With DFT-PBEsol, we obtain for a (110)-oriented surface of CrB4 (chromium tetraboride) in No. 71 (thickness t = 9.7 Å) a mean nearest-neighbour distance of 1.775 Å, a film thickness (nucleus to nucleus) of 7.994 Å and a minimum interatomic distance of 1.641 Å.

Calculations on Bi substituting for Si in PbSiS3 in R3c (12.5% Bi) with DFT-r2SCAN yield a calculated maximum gap around the Fermi energy of 1.698 eV and a calculated E_LUMO − E_HOMO of 0.000 eV.

With DFT-r2SCAN, we obtain for the (001) B1 lead monoselenide surface (thickness t = 18.5 Å) an EA of 3.54 eV. When PbSe (Fm-3m) is measured, the electron affinity is 4.2 eV.

With DFT-PBE, we obtain for a 2D form of ZrMo2O8 (zirconium(IV) molybdate) an ionization energy of 8.80 eV.